Computed values

At the r2SCAN on r2SCAN+rVV10 geometries level, intact adsorbed NEt3 on hydroxylated monoclinic HfO2 (-111) facet with 2.3 terminal OH and 2.3 μ-OH groups per nm² (areal coverage of 0.76 per square nanometer) shows an adsorption-induced vacuum level shift ΔE_vac (relative to the surface without adsorbate) of -0.64 eV.

At the r2SCAN on r2SCAN+rVV10 geometries level, the adsorbed product of the step Si-H* + Si2Cl6 → Si-Si(SiCl3)Cl2* + HCl (SiCl3 = trichlorosilyl) on silicon (100) surface in the 2×1 reconstruction with one hydrogen atom bonded to each dimer atom (areal coverage of 0.85 per square nanometer) (remark: the product may have lower forms) shows an adsorption-induced vacuum level shift ΔE_vac (relative to the surface without adsorbate) of 0.30 eV.

According to r2SCAN on r2SCAN+rVV10 geometries, reacted (3-dimethylaminopropyl)dimethylindium (split into C6H15InN (on O) and CH3 (on In)) on clean surface of InGaZnO4 in the amorphous phase (areal coverage of 0.86 per square nanometer) (remark: one small patch, and a learned potential made the glass; other products may be lower) has an adsorption-induced vacuum level shift ΔE_vac (relative to the surface without adsorbate) of -1.26 eV.

At the r2SCAN on r2SCAN+rVV10 geometries level, the adsorbed product of the step O-H* + O-Hf(OH)3* → (O)2Hf(OH)2* + H2O (earlier: HfCl4 binds at O-H and loses Cl as HCl, then H2O replaces the grafted group's Cl with OH, releasing HCl (three times)) on amorphous SiO2 surface with OH at an areal density of 4.1 nm⁻² (areal coverage of 0.69 per square nanometer) (remark: one small patch, and a learned potential made the glass; the surface is metastable, as it has a lower form; the product may have lower forms) shows an adsorption-induced vacuum level shift ΔE_vac (relative to the surface without adsorbate) of -0.44 eV.

According to r2SCAN on r2SCAN+rVV10 geometries, intact adsorbed InCl3 on hydroxyl-terminated α-Al2O3(0001) at a bridging OH coverage of 15.3 nm⁻² (areal coverage of 0.73 per square nanometer) has an adsorption-induced vacuum level shift ΔE_vac (relative to the surface without adsorbate) of 1.90 eV.

At the r2SCAN on r2SCAN+rVV10 geometries level, reacted HCl (split into Cl (on Zr) and H (on O)) on clean monoclinic ZrO2(-111) surface (areal coverage of 0.75 per square nanometer) (remark: other products may be lower) shows an adsorption-induced vacuum level shift ΔE_vac (relative to the surface without adsorbate) of 0.11 eV.

According to r2SCAN on r2SCAN+rVV10 geometries, intact adsorbed ZrCl4 on bare (10-10) face of AlN (areal coverage of 1.08 per square nanometer) has an adsorption-induced vacuum level shift ΔE_vac (relative to the surface without adsorbate) of 0.26 eV.

At the r2SCAN on r2SCAN+rVV10 geometries level, the adsorbed product of the step O-H* + O-Hf(NEtMe)3* → (O)2Hf(NEtMe)2* + HNEtMe (earlier: Hf(NEtMe)4 binds at O-H and loses NEtMe as HNEtMe) on hydroxylated hexagonal La2O3(0001) (10.0 OH/nm²) (areal coverage of 0.83 per square nanometer) (remark: one of several forms of this termination; the surface is metastable, as it has a lower form; the product may have lower forms) shows an adsorption-induced vacuum level shift ΔE_vac (relative to the surface without adsorbate) of 0.67 eV.

At the r2SCAN on r2SCAN+rVV10 geometries level, reacted H2O (split into OH (on Si) and H (on N)) on β-Si3N4 (0001) surface without adsorbates (areal coverage of 0.67 per square nanometer) (remark: the surface is metastable, as it has a lower form; other products may be lower) shows an adsorption-induced vacuum level shift ΔE_vac (relative to the surface without adsorbate) of 0.00 eV.